DFT results

Q: What does DFT (r2SCAN) give for a N–Ag defect pair (NO–AgZn) in B4 zinc oxide (C1 geometry, q = 0)?
A: The average distance between the defect N and its 3 neighbouring Zn atoms in a supercell of 72 lattice sites sampled at a single k-point is 1.954 angstrom and the net μ_spin is 2 μB.